First-principles data

1. one added water molecule (whole or as two hydroxyls) in amorphous In-Zn oxide (In:Zn = 1:5), at a site beside a void where it rests at charge 0 as two hydroxyls, with O bonded to Zn at 2.03 Å, Zn at 2.07 Å, In at 2.19 Å, and O bonded to Zn at 1.96 Å, Zn at 1.96 Å, Fermi level at the conduction band minimum, against water vapour: r2SCAN (remark: a learned potential made the glass; not checked against measurements, and a related check on crystals missed; without dispersion; one site in one model) energy required to form the defect in charge state 0 -1.38 eV